Simulation summary

| Crystal | System | Functional | Remark | Zn 2p core-level binding energy shift relative to the Zn average in the defect-free film [eV] |
|---|---|---|---|---|
| a-InGaZnO<sub>4</sub> at a low density of 5.53 g/cm³ | Zn atom (neighbours O at 1.89 and 1.98 Å; H at 1.69 and 1.73 Å; nearest metal Zn at 2.95 Å; 1.69 Å from the defect) at an O vacancy holding two H (charge 0; as two H on metals; the missing O was bonded to 1 Ga and 2 Zn; nearest metals Zn at 1.7 Å, Ga at 2.2 Å, Zn at 2.6 Å, Zn at 3.3 Å and Ga at 3.7 Å) | LAK ΔSCF on r2SCAN geometries | not checked against measurements; a learned potential made the glass; includes a lasting rearrangement of the glass | 0.01 |